Computed values

Crystal, Symmetry, Case, Method, Density [g/cm³], Mean distance to the nearest neighbour [Å], Lattice constant a [Å], Lattice constant c [Å], Shortest distance from Si to another atom [Å], measured
4H-SiC, P63mc, started as P63mc (form 1), rVV10, 3.140, 1.901, 3.104, 10.17, 1.899, "density 3.21 g/cm³ (mixed 4H and 6H, ceramic, sintered with 1.5 wt% C added, about 0.6 wt% O in powder), a = 3.08 Å (4H, may contain about 1 at% Al, X-ray diffraction)"